Calculated properties

| compound | space group | case | functional | result |
|---|---|---|---|---|
| Ti3VC2P2 | P-3m1 | uniaxial strain ε = +1.2% along [0001] | r2SCAN | lattice constant a 3.143 Å; cell length c 22.84 Å; volumetric mass density 4.768 g/cc; average nearest-neighbor distance 2.223 Å; d_min(V–first shell) 2.114 Å; first-shell V bond distance (max.) 2.114 Å |
| Bi3AsS3 | P2_1/m | - | PBEsol | lattice constant a 8.063 Å; unit cell dimension b 4.121 Å; cell length c 11.31 Å; volumetric mass density 7.160 g/cc; average nearest-neighbor distance 2.715 Å; β (conventional cell) 100.1 deg |
| Ir2Sn2SeS | Pc | +2.4% equibiaxial strain in (010) | HSE06 | lattice constant a 6.461 Å; unit cell dimension b 6.188 Å; cell length c 6.488 Å; volumetric mass density 10.14 g/cc; average nearest-neighbor distance 2.477 Å; d_min(S–first shell) 2.362 Å |
| Cd3Zn5S6Se2 | P3m1 | - | r2SCAN | lattice constant a 3.967 Å; cell length c 26.34 Å; volumetric mass density 4.692 g/cc; average nearest-neighbor distance 2.406 Å |